First-principles data

Formula, Space group, System, Theory, Remark, Result
cleavage of the Si–Si bond in the Si cluster model Si(SiH₃)(OH)₂-SiH₃ by aqueous HF₂⁻, -, "with 6 extra explicit water molecules and 1 M etchant, via an associative route", LC-ωPBE-D3(BJ)/SMD//B3LYP-D4, this method missed its lab check, "Gibbs energy change ΔG for forming the prereaction complex from the separated reactants at 25 °C 14.5 kJ mol⁻¹; free energy of the Si–F bond-forming transition state TS1 relative to the isolated reactants at 25 °C 49.0 kJ mol⁻¹; G(first intermediate, adduct) − G(separated reactants) at 25 °C 41.5 kJ mol⁻¹; Gibbs free energy of TS2 (Si–Si bond cleavage) relative to the separated reactants at 25 °C 73.2 kJ mol⁻¹; second-intermediate free energy referenced to the free reactants (bond broken, entering group bonded to the centre, 25 °C) 52.2 kJ mol⁻¹; G_rel of the 3rd TS (H transfer, T = 25 °C, zero at separated reactants) 52.4 kJ mol⁻¹"
molybdenum, Im3̄m, "periodically ordered alloy containing 1 Ti_Mo per 16 Mo lattice sites, Mo₁₅Ti cell in Pm-3m, no net charge, uniaxial-stress tension in [100], other stress components zero", DFT-PBEsol, not checked against measurements; earlier instabilities weren't tested; too small to tell from the k-mesh's error, ideal tensile strength change (σ_alloy − σ_host)/σ_host 0.6 %
"(111) face of TiN with a full O adlayer, one-third H-capped, occupying the positions of the missing next N layer", -, "Hf atom (in C8H27HfN4; bonded to 4 N, and to O of the surface) of reacted Hf(NMe2)4 (turned into C8H27HfN4 (with H3 from the slab, on O)), coverage 0.62 × 10¹⁴ cm⁻²", RPBE ΔSCF on r2SCAN+rVV10 geometries, "its lab check passed, but had no case like this; an idealized termination; its calibration, in a metal, may not carry over; other products may be lower; less sure for a transition metal in a compound", "Hf 4f7/2 BE (vs. EF, one-point calibration to experiment) 16.86 eV"
an N dangling bond (backed by two Si) with O in place of the N near the interface of Si3N4 on Si(001), -, 0.4 Å into the amorphous Si3N4 from interface 1, DFT-r2SCAN, one site in one model; shallow levels aren't counted, most stable charge state over the full Si bandgap 0.00 e
amorphous Ga-Zn oxide (Ga:Zn = 1:2), -, "O atom (neighbours Zn at 1.90 Å (which has 4 O), Zn at 1.96 Å (4 O), Zn at 1.96 Å (4 O); 5.65 Å from the defect) at an O vacancy holding one H (charge 0; as H on metal; the missing O was bonded to 2 Ga and 1 Zn; nearest metals Zn at 1.6 Å, Ga at 2.0 Å, Ga at 2.6 Å, Ga at 3.2 Å and Zn at 3.2 Å)", DFT-r2SCAN, a learned potential made the glass; it may ionize in a larger cell; this form is never the stable one in HSE06, s-orbital spin population in the atom's PAW sphere 0.005 electrons; p component of the local spin magnetization in the PAW sphere 0.051 electrons
a-In–Ga–Zn–O with cation ratio In:Ga:Zn = 3:1:1, -, "Zn atom (bonded to 4 O; to 5 O without the defect; 3.33 Å from the defect) at interstitial H (charge -1; as H on metal; nearest metals In at 1.8 Å, In at 2.0 Å, Ga at 3.2 Å, Zn at 3.3 Å and Ga at 3.5 Å)", DFT-r2SCAN, such values missed their lab check; a learned potential made the glass; usually not the lowest form at this charge, zinc-67 quadrupolar coupling C_Q -19.4 MHz; η (EFG) 0.67
transition state for the gas-phase abstraction reaction RuH₂(PF₃)₄ + CH₃ → RuH(PF₃)₄ + CH₄, -, doublet reaction channel, ωB97X-D3(BJ), -, magnitude of ν_imag 208 cm^-1; sum of Hirshfeld atomic charges Σq over the fragment from reactant 1 -0.02 e; sum of atomic spin populations over the first reactant 0.19
a regular Si-Si bond with added N near the interface of SiO2 on Si0.75Ge0.25(001) strained to Si, -, 1.6 Å into the Si0.75Ge0.25 from interface 1, DFT-HSE06, one site in one model; the defect moves or rebonds away from this site; not checked against measurements, "N binding energy at fixed charge state q = +1 (free-atom reference, positive = bound) 7.96 eV; binding energy with respect to free atomic nitrogen (positive if favorable) for a Fermi level at the Si₀.₇₅Ge₀.₂₅ valence band edge 6.83 eV; binding energy relative to an isolated N atom with the Fermi level at midgap of Si₀.₇₅Ge₀.₂₅ (positive = bound) 6.38 eV"
the reaction Ni(EtCp)2* → Ni(EtCp)* + (EtCp)* on Ni/Si-terminated NiSi(111) precovered with 1.3 (EtCp) per nm², -, 1.54 nm² cell, optB88-vdW//rev-vdW-DF2, the same calculation in rev-vdW-DF2 missed its lab check on clean surfaces' barriers; DFT didn't follow the whole path; the clean surface's cell may differ in width; the clean surface's value is doubtful, "TS energy shift, covered minus clean surface, gas-referenced 0.51 eV"
interphase-boundary diffusion of Ir along coincidence-matched Rh(111)/Al-terminated α-Al₂O₃(0001), -, "3:1 supercell match, relative rotation 30°, with the strain (-2.2% and -2.2%) applied to Al₂O₃", RPBE, the same calculation in r2SCAN missed its lab check; an idealized interface; the cell's two interfaces act on each other across the thin layer, relative stability of substitutional Ir (energy above the lowest-energy Ir state there) 0.00 eV; energy difference between the substitutional Ir–vacancy pair on Rh sites and the most stable state of Ir there 0.55 eV
a-In–Ga–Zn–O with cation ratio In:Ga:Zn = 2:3:1, -, "O atom (bonded to 2 In and 1 Ga; 3.94 Å from the defect) at an O vacancy (charge +2; the missing O was bonded to 1 In and 2 Ga; nearest metals In at 2.0 Å, Ga at 2.3 Å, Ga at 2.5 Å, Ga at 3.5 Å and Ga at 3.7 Å)", DFT-r2SCAN, "such values missed their lab check; a learned potential made the glass; includes a lasting rearrangement of the glass; the sign means little, as η is near 1", ¹⁷O quadrupolar coupling constant C_Q 2.82 MHz; η (EFG) 0.94
"bare Si(100), with buckled dimers (p(2×2))", -, "band of the symmetric C-H stretch of CH3 bonded to N (5 modes per cell) at the reacting site after the step HfCp(NMe2)3 → Hf(C5H5)(NMe2)2* + NMe2*, 1.2 nm² cell", rev-vdW-DF2, not checked against measurements; the product may have lower forms, absolute IR intensity A per cell (E-field perpendicular to the surface) 78 km/mol